{"formula": "amorphous Al2O3 with 7.2 OH per 100 Å² of surface", "case": "(diethylamino)trimethylsilane adsorbed, 1.11 nm² cell", "xc": "transition-state theory on optB88-vdW//r2SCAN+rVV10", "remark": "not checked against measurements; one patch of a glass that a learned potential made; the slab has a lower form", "Arrhenius activation energy E_a,des for desorption of the intact molecule, T = 250 °C [eV]": 1.17, "base-10 logarithm of the rate constant for desorption of the intact molecule in s⁻¹ at 150 °C": 4.9, "base-10 logarithm of the rate constant for desorption of the intact molecule in s⁻¹ at 250 °C": 7.6, "base-10 logarithm of the rate constant for desorption of the intact molecule in s⁻¹ at 350 °C": 9.4, "base-10 logarithm of the rate constant for desorption of the intact molecule in s⁻¹ at 450 °C": 10.7}
{"formula": "methylated amorphous SiO2 (a model of SiOCH), with 2.8 Si-CH3 and 1.4 OH per nm²", "case": "GeH4 adsorbed, 1.45 nm² cell", "xc": "transition-state theory on optB88-vdW//r2SCAN+rVV10", "remark": "not checked against measurements; one patch of a glass that a learned potential made; the slab may have a lower form", "Arrhenius activation energy E_a,des for desorption of the intact molecule, T = 250 °C [eV]": 0.31, "base-10 logarithm of the rate constant for desorption of the intact molecule in s⁻¹ at 150 °C": 10.2, "base-10 logarithm of the rate constant for desorption of the intact molecule in s⁻¹ at 250 °C": 10.9, "base-10 logarithm of the rate constant for desorption of the intact molecule in s⁻¹ at 350 °C": 11.4, "base-10 logarithm of the rate constant for desorption of the intact molecule in s⁻¹ at 450 °C": 11.7}
{"formula": "amorphous Si3N4 surface with 4.3 NH2 nm⁻² and 4.3 NH nm⁻²", "case": "MoO2Cl2 adsorbed on a full inhibitor layer of acetic acid (bound by AcOH + NH2* → C2H3O2* + NH3; 4.3 per nm²), less one molecule per cell,, 1.16 nm² cell", "xc": "transition-state theory on rev-vdW-DF2//r2SCAN+rVV10", "remark": "not checked against measurements; one patch of a glass that a learned potential made; the slab has a lower form; with estimated vibrations", "Arrhenius activation energy E_a,des for desorption of the intact molecule, T = 400 °C [eV]": 1.06, "base-10 logarithm of the rate constant for desorption of the intact molecule in s⁻¹ at 250 °C": 7.4, "base-10 logarithm of the rate constant for desorption of the intact molecule in s⁻¹ at 400 °C": 9.7, "base-10 logarithm of the rate constant for desorption of the intact molecule in s⁻¹ at 550 °C": 11.2}
{"formula": "W (110), bare", "case": "(tert-butylimido)tris(dimethylamido)tantalum adsorbed, 1.13 nm² cell", "xc": "transition-state theory on optB88-vdW//r2SCAN+rVV10", "remark": "not checked against measurements", "Arrhenius activation energy E_a,des for desorption of the intact molecule, T = 250 °C [eV]": 3.99, "base-10 logarithm of the rate constant for desorption of the intact molecule in s⁻¹ at 150 °C": -23.6, "base-10 logarithm of the rate constant for desorption of the intact molecule in s⁻¹ at 250 °C": -14.5, "base-10 logarithm of the rate constant for desorption of the intact molecule in s⁻¹ at 350 °C": -8.3, "base-10 logarithm of the rate constant for desorption of the intact molecule in s⁻¹ at 450 °C": -3.9}
{"formula": "amorphous HfO2 with 6.7 OH per 100 Å² of surface", "case": "ethanol adsorbed, 1.19 nm² cell", "xc": "transition-state theory on rev-vdW-DF2//r2SCAN+rVV10", "remark": "not checked against measurements; one patch of a glass that a learned potential made", "Arrhenius activation energy E_a,des for desorption of the intact molecule, T = 250 °C [eV]": 0.93, "base-10 logarithm of the rate constant for desorption of the intact molecule in s⁻¹ at 150 °C": 6.4, "base-10 logarithm of the rate constant for desorption of the intact molecule in s⁻¹ at 250 °C": 8.5, "base-10 logarithm of the rate constant for desorption of the intact molecule in s⁻¹ at 350 °C": 10.0, "base-10 logarithm of the rate constant for desorption of the intact molecule in s⁻¹ at 450 °C": 11.0}